Q: What does r²SCAN+rVV10 give for the reaction Si-C + HBr → Si-Br + H-C of one molecule with one Si-C bond in hydrogenated amorphous silicon carbon nitride (SiCN:H) with 39 at.% H (model composition Si36N22C28H54) (final state of the reaction at one representative bond, initial d(Si–C) = 1.89 Å, attacked Si bound to 3 N + 1 C, leaving C to 2 H + 2 Si, initial angles to the bond at C = 107°, 110°, 115°) (remark: the glass is a bond-switching model; the molecule splits at another bond first)?
A: The interatomic distance from the attacked Si center to the leaving-group C is 3.31 Å, the Si–Br distance (attacked atom to the molecule's Br) is 2.34 Å, the distance between the Br of the molecule and the transferred H is 2.63 Å and the leaving C–transferred H separation is 1.08 Å.